Computed values

1. β-YF$_3$, Ar$_\text{i}$ defect: r²SCAN (remark: this charge state isn't settled) shortest Ar–Y bond length, q = +2 2.64 Å